{"compound": "stannite-type copper cadmium tin selenide", "method": "r2SCAN", "unit cell dimension a [Å]": 5.856, "cell parameter along the c axis [Å]": 11.46, "measured": "a = 5.832 Å (tetragonal)"}